With r2SCAN molecular dynamics, we obtain for the recoil ejection of MoO2 from the surface of monolayer of MoS2, then modified (S replaced by O: 2.9 per nm²) (kick along the outward normal to the group MoO2 as a whole with ligands that it shared with its neighbours, which has 4 Mo-S and 4 O-Mo bonds to the surface and whose Mo lies 1.66 Å below the highest atom, 1.40 nm² cell at 0 K, one trajectory after a recoil of 19.18 eV) a magnetic moment summed over the atomic spheres of the MoO2 at 9.85 fs of 0.00 μB, a magnetic moment summed over the atomic spheres of the MoO2 at 23.33 fs of 0.00 μB, a magnetic moment summed over the atomic spheres of the MoO2 at 38.95 fs of 0.38 μB, a magnetic moment summed over the atomic spheres of the MoO2 at 54.53 fs of 1.83 μB, a magnetic moment summed over the atomic spheres of the MoO2 at 75.9 fs of 1.58 μB and a magnetic moment summed over the atomic spheres of the MoO2 at 96.1 fs of 1.12 μB.